Simulation summary

MgCuAgSnTe₄ (space group No. 3), superlattice with 2/2 periodicity | PBEsol | atomic volume 30.9 Å3/atom
titanium thallium indium nitride (Ti₆TlInN₂) (space group No. 123), superlattice with 1/1 periodicity | PET-OMat-S (machine-learned potential) | ΔEf -0.84 eV/atom